| compound | functional | remark | reaction energy at infinite separation of the adsorbed species [eV] |
|---|---|---|---|
| the reaction SiClN(CH3)2* → SiN(CH3)2* + Cl* on Mo/Si-terminated tetragonal MoSi2(110) | rev-vdW-DF2 | not checked against measurements | -0.07 |